First-principles data

At the r2SCAN level, triclinic Mg$_3$Ti$_2$VN$_6$ (P-1) shows a m$_e$* (17° from [1−1−1]) of 1.2 m0, a m$_e$* (18° from [101]) of 3.3 m0 and a conduction-band effective mass at 24° to the b direction of 6.0 m0.
According to r2SCAN, orthorhombic Mg$_3$MnN$_3$ (Cmcm) has an electron effective mass along [100] of 0.96 m0, a m$_e$* along c of 2.0 m0 and an electron effective mass along the b axis of 4.6 m0.
At the r2SCAN+U+rVV10 level, monoclinic K$_2$AgFeCl$_6$ (P2$_1$/c) shows an electron effective mass along the b axis of 2.5 m0, an electron effective mass in a direction tilted 3 degrees from the a axis of 3.0 m0 and a m$_e$* at 3° from the ab-plane normal of 5.8 m0.
At the r2SCAN level, CsRbCl2F8 (I-4) shows an in-plane electron effective mass m*$_{ab}$ of 1.5 m0.
At the r2SCAN+rVV10 level, tetragonal Sr$_5$Sb$_3$F (I4/mcm) shows an in-plane electron effective mass m*$_{ab}$ of 0.51 m0 and a m$_e$* along c of 0.60 m0.
At the r2SCAN+rVV10 level, triclinic FeB$_{12}$H$_{12}$ (P-1) shows a conduction-band effective mass at 5° to the b direction of 19 m0 and a m$_e$* (4° from [10−1]) of 37 m0.
According to r2SCAN+rVV10, monoclinic PdNpCl$_6$ (C2/m) has a m$_e$* along c of 1.3 m0 and an electron effective mass along the b axis of 8.6 m0.
At the r2SCAN+rVV10 level, RbSb (P21/c) shows an electron effective mass along the b axis of 0.31 m0, an effective mass of electrons along the ab-plane normal of 0.74 m0 and an electron effective mass along [100] of 0.78 m0.